Simulation summary

At the HSE level, the (100) surface of HfCu4Zn4 in I4/mmm (16.8 Å film) (remark: doubtful: it includes the strain energy of another functional's geometry) shows a surface energy σ of 1.44 J/m^2.
At the HSE level, the (11-20) surface of Li2Ba2PSb in P-6m2 (7.0 Å film) shows an average distance from each atom to its closest neighbor of 2.719 Å, a separation of the film's two opposite outermost atomic planes of 6.952 Å and a shortest nearest-neighbor distance of 2.240 Å.
According to r²SCAN, TaNb5Al7 in R3m has a theoretical density of 6.569 g/cm^3, an average distance from each atom to its closest neighbor of 2.631 Å, a lattice constant a of 5.152 Å, a length of lattice vector c of 27.52 Å, a mean separation ⟨d⟩ between tantalum and its 8 closest neighbors of 2.794 Å and a mean separation ⟨d⟩ between niobium and its 8 closest neighbors of 2.912 Å.
According to GGA-PBEsol, a neutral O vacancy (V_O) (next to 3 Pt) in a sheet of Pt2SnO6 (27-atom supercell) has an IP of 6.93 eV.
At the optB88-vdW level, a 2D form of ReWSeS3 (remark: doubtful) shows an electron work function of 4.35 eV.
At the HSE level, the (001) facet of cotunnite lead chloride in Pnma, orthorhombic (5.0-Å-thick slab) shows a surface energy σ of 0.21 J/m^2.
According to HSE, the (11-20) facet of Ga2Ru3V3 in R3m, rhombohedral (8.4-Å-thick slab) (remark: doubtful: it includes the strain energy of another functional's geometry) has a surface energy σ of 2.54 J/m^2.
At the r²SCAN level, AgPtSc in P4/nmm, tetragonal shows a lattice constant a of 3.506 Å and a length of lattice vector c of 8.782 Å.
According to r²SCAN, the (11-20) facet of NiPtRu2 in R3m, rhombohedral (8.0-Å-thick slab) has a calculated bandgap energy of 0.00 eV.
According to PET-MAD-S 1.6 (machine-learned potential), Br substituting for Se in MgHg3Se4 in P-43m (1 in 16) has a substitution energy E_sub of -0.65 eV.
According to r²SCAN, Ba2SrAg3O6 in C2/m has a bulk elastic modulus of 97 GPa.
According to r²SCAN, the (110) facet of Al5PtCo4 in P4/mmm, tetragonal (5.9-Å-thick slab) has a N(E) within ~0.2 eV of EF of 0.470 states/eV per atom, a spin polarisation in the vicinity of the Fermi level of -11.87 % and a max. atomic spin moment ms of 1.226 μ_B.
According to r²SCAN, AlCo4La in P-6m2, hexagonal has a N(E) within ~0.4 eV of EF of 0.901 states/eV per atom, a spin polarisation in the vicinity of the Fermi level of -51.69 % and a max. atomic spin moment ms of 1.832 μ_B.
According to MACE-MPA-0 (machine-learned potential), Ag2NaAsO4 in I-42m, tetragonal has a C44 of 10.13 GPa, a ν_VRH of 0.400, a longitudinal wave velocity of the polycrystalline aggregate of 3.868 km s⁻¹, a vt (polycrystal) of 1.580 km s⁻¹ and a ΘD (elastic) of 210.7 K.
At the AM05 level, a thin (100)-oriented layer of ZnSrAsF (ca. 8 Å thick, outermost arsenic exchanged for antimony) shows an IP of 3.00 eV.
According to r²SCAN, Pd11Mn in Immm, orthorhombic (remark: not the ground state) has a N(E) within ~0.4 eV of EF of 1.124 states/eV per atom, a spin polarisation in the vicinity of the Fermi level of -23.69 % and a max. atomic spin moment ms of 4.269 μ_B.
At the TM level, Al5CoNb in P4/mmm, tetragonal shows a N(E) within ~0.4 eV of EF of 0.492 states/eV per atom.
At the DFT-LDA level, Co5Si3 in Cmmm, orthorhombic shows a N(E) within ~0.4 eV of EF of 0.662 states/eV per atom and a max. atomic spin moment ms of 0.000 μ_B.
At the r²SCAN level, a N substitutional on Se (N_Se) (site 2 of 2) in Pb3S2Se in Cm, monoclinic (1 in every 6 substituted) shows a lattice constant a of 16.79 Å, a b-axis length of 4.123 Å, a length of lattice vector c of 10.45 Å, an average bond length at the dopant site (6 nearest neighbors) of 2.936 Å and a relative change in mean atomic volume of -3.298 %.
According to HSE, a thin (110)-oriented layer of TlFrCl3 (ca. 8 Å thick, outermost chlorine exchanged for fluorine) has an IP of 6.62 eV.
At the r²SCAN level, Ni3RuSi2 in Pmc2_1, orthorhombic shows a N(E) within ~0.4 eV of EF of 0.567 states/eV per atom.
According to r²SCAN, Ga6Pu in P4/nbm, tetragonal (remark: not the ground state) has a N(E) within ~0.4 eV of EF of 0.645 states/eV per atom, a spin polarisation in the vicinity of the Fermi level of 60.70 % and a max. atomic spin moment ms of 5.190 μ_B.
According to r²SCAN, the (101) surface of PtIn2 in I4/mcm (8.5 Å film) has a N(E) within ~0.2 eV of EF of 0.466 states/eV per atom.
According to GGA-PBEsol, InCaN in P4/nmm, tetragonal has a N(E) within ~0.2 eV of EF of 0.124 states/eV per atom.